Calculated properties

transition-state theory on optB88-vdW//r2SCAN+rVV10 gives the reaction O-H* + Hf(NO3)4 → O-Hf(NO3)3* + HNO3 at a full inhibitor layer of acetic acid (bound by AcOH + OH* → C2H3O2* + H2O; 3.4 per nm²) on amorphous SiO2 surface bearing 4.1 OH groups per nm² (lateral cell area 1.45 nm², under 10 Pa of gas) (remark: not checked against measurements; one patch of a glass that a learned potential made; the slab has a lower form; with estimated vibrations) a base-10 logarithm of the per-site net rate in s⁻¹ at 150 °C, assuming no competing reactions of -6.8, a base-10 logarithm of the per-site net rate in s⁻¹ at 250 °C, assuming no competing reactions of -4.5 and a base-10 logarithm of the per-site net rate in s⁻¹ at 350 °C, assuming no competing reactions of -4.4.